Simulation summary

the reaction Hf(NH3)Cp2Cl2* → Hf(NH2)Cp2Cl2* + H* on Hf/N-terminated HfN(100) | harmonic transition-state theory on RPBE//rev-vdW-DF2 (remark: the barrier may be far too high, as the path may not begin at the reactant's lowest pose; only an estimate, as no saddle converged) | log10(kf/s⁻¹) at 200 °C 3.8 | log10(kf/s⁻¹) at 300 °C 5.4 | log10(kf/s⁻¹) at 400 °C 6.5
clean Co(0001) surface, surface Co atom (bonded to 9 Co, and to Al and Cl of the adsorbate; 0.1 Å above the adsorbate-free surface's top heavy atom) beside the adsorbed product of the step AlCl3 → AlCl2* + Cl*, at a coverage of 1.19/nm² | r²SCAN ΔSCF on r²SCAN+rVV10 geometries (remark: its lab check passed, but had no case like this; the product may have lower forms; about the mean of a spin-split line) | ΔEB(Co 2p3/2) relative to the substrate line -0.15 eV | ΔBE_initial(Co 2p3/2) vs. substrate peak -0.17 eV | core-hole screening contribution to the Co 2p3/2 BE shift relative to the substrate signal 0.02 eV